We ran optB86b-vdW on the vanadium titanium rhenium sulfide V2TiReS8 (#25) (remark: doubtful: it includes the strain energy of another functional's geometry) and found that its formation energy is -1.06 eV/atom.
When ZrNbV4 (F-43m) is calculated with MACE-MPA-0 (machine-learned potential) (remark: without LO-TO splitting), the highest zone-center phonon frequency is 203 cm-1.
When ScCdGaAl (Pmmm) (on the lattice of ScZnGaAl) is calculated with SevenNet-l3i5 (machine-learned potential), the lowest optical phonon at the zone centre (negative if imaginary) is 113.3 cm⁻¹.
We ran r2SCAN-L on RuSF (#156) and found that its density of states within about 0.2 eV of the Fermi level is 0.643 states/eV per atom, its mean Fermi velocity is 1.397 10⁵ m/s, its spin polarisation near the Fermi level is -43.98 % and its largest spin moment on one atom is 0.544 μB.